Simulation summary

r²SCAN predicts that monoclinic SnTlLiF<sub>4</sub> (space group P2<sub>1</sub>/m, no. 11) has a minimum Li–F interatomic distance of 1.81 Å, a minimum Sn–F interatomic distance of 2.06 Å and a minimum Tl–F interatomic distance of 2.74 Å.
r²SCAN gives Ni5Cu2Ga (space group I4/mmm) a minimum Ni–Ga interatomic distance of 2.47 Å, a distance between nearest nickel atoms of 2.47 Å and a minimum Ni–Cu interatomic distance of 2.48 Å.
r²SCAN predicts that Lu2ThS3 (space group P-3m1) has a minimum Lu–S interatomic distance of 2.63 Å and a minimum Th–S interatomic distance of 2.90 Å.
r²SCAN gives HfTa5Mn6 (space group Cmmm) a minimum Ta–Mn interatomic distance of 2.62 Å and a minimum Hf–Mn interatomic distance of 2.67 Å.
r²SCAN predicts that monoclinic Co<sub>2</sub>Sr<sub>2</sub>P<sub>2</sub>N (space group C2/m, no. 12) has a minimum Co–N interatomic distance of 1.80 Å, a minimum Co–P interatomic distance of 2.23 Å and a minimum Sr–N interatomic distance of 2.67 Å.
r2SCAN+U gives triclinic Mn<sub>2</sub>Cu<sub>3</sub>O<sub>8</sub> (space group P-1, no. 2) a minimum Mn–O interatomic distance of 1.64 Å and a minimum Cu–O interatomic distance of 1.90 Å.
r²SCAN gives rhombohedral Rh<sub>4</sub>Ti<sub>3</sub>Mg (space group R-3m, no. 166) a minimum Ti–Rh interatomic distance of 2.59 Å and a minimum Mg–Rh interatomic distance of 2.70 Å.
r²SCAN gives Ti2Ta6V (space group C2/m) a minimum Ti–V interatomic distance of 2.76 Å and a distance between nearest tantalum atoms of 2.80 Å.
r²SCAN predicts that orthorhombic Al<sub>2</sub>NiSr (space group Cmcm, no. 63) has a minimum Ni–Al interatomic distance of 2.46 Å and a minimum Sr–Ni interatomic distance of 3.03 Å.
r²SCAN gives tetragonal ordered LiZr<sub>0.5</sub>Ti<sub>0.5</sub>RhSn (space group P-4m2, no. 115) a minimum Li–Sn interatomic distance of 2.70 Å, a minimum Li–Ti interatomic distance of 2.70 Å, a minimum Rh–Sn interatomic distance of 2.72 Å, a minimum Ti–Rh interatomic distance of 2.72 Å and a minimum Zr–Rh interatomic distance of 2.78 Å.
r2SCAN+rVV10 predicts that monoclinic UK<sub>5</sub>Se<sub>5</sub> (space group C2/m, no. 12) has a minimum U–Se interatomic distance of 2.72 Å and a minimum K–Se interatomic distance of 3.10 Å.
r2SCAN+U+rVV10 predicts that monoclinic MnSrTlBr<sub>5</sub> (space group C2/c, no. 15) has a minimum Mn–Br interatomic distance of 2.51 Å, a minimum Sr–Br interatomic distance of 2.92 Å and a minimum Tl–Br interatomic distance of 3.17 Å.
r²SCAN gives orthorhombic Y<sub>3</sub>S<sub>4</sub> (space group Cmmm, no. 65) a minimum Y–S interatomic distance of 2.73 Å.
r²SCAN predicts that tetragonal ZnRh<sub>4</sub>Si<sub>2</sub> (space group P4/mmm, no. 123) has a minimum Rh–Si interatomic distance of 2.46 Å and a minimum Rh–Zn interatomic distance of 2.51 Å.
r2SCAN+rVV10 gives monoclinic LaBa<sub>2</sub>TlSe<sub>4</sub> (space group P2/m, no. 10) a minimum La–Se interatomic distance of 3.02 Å, a minimum Ba–Se interatomic distance of 3.19 Å and a minimum Tl–Se interatomic distance of 3.22 Å.
r²SCAN gives tetragonal InCu<sub>2</sub>Y<sub>5</sub> (space group I4/mcm, no. 140) a distance between nearest copper atoms of 2.80 Å, a minimum Y–Cu interatomic distance of 2.92 Å and a minimum Y–In interatomic distance of 3.30 Å.
r²SCAN predicts that L12 Al<sub>3</sub>Lu (space group Pm-3m, no. 221) has a minimum Lu–Al interatomic distance of 2.94 Å.
r²SCAN predicts that Ti3PdC2 (space group P63/mmc) has a minimum Ti–C interatomic distance of 2.08 Å and a minimum Ti–Pd interatomic distance of 2.75 Å.
r²SCAN predicts that RhAl5 (space group Pmma) has a minimum Rh–Al interatomic distance of 2.43 Å.
r²SCAN gives rhombohedral Rh<sub>4</sub>LaSe<sub>8</sub> (space group R-3m, no. 166) a minimum Rh–Se interatomic distance of 2.46 Å and a minimum La–Se interatomic distance of 2.92 Å.
r²SCAN gives orthorhombic In<sub>9</sub>Pd<sub>2</sub>La<sub>3</sub> (space group Immm, no. 71) a minimum Pd–In interatomic distance of 2.78 Å, a distance between nearest indium atoms of 2.86 Å, a minimum La–Pd interatomic distance of 3.36 Å and a minimum La–In interatomic distance of 3.41 Å.
r2SCAN+U gives monoclinic CoLaF<sub>7</sub> (space group P2<sub>1</sub>/c, no. 14) a minimum Co–F interatomic distance of 1.78 Å and a minimum La–F interatomic distance of 2.31 Å.
r²SCAN predicts that Ni2IrAu (space group P4/mmm) has a minimum Ni–Ir interatomic distance of 2.56 Å and a distance between nearest gold atoms of 2.71 Å.
r²SCAN predicts that orthorhombic NiCo<sub>2</sub>Hf<sub>2</sub> (space group Immm, no. 71) has a distance between nearest cobalt atoms of 2.21 Å, a minimum Co–Ni interatomic distance of 2.44 Å and a minimum Hf–Co interatomic distance of 2.55 Å.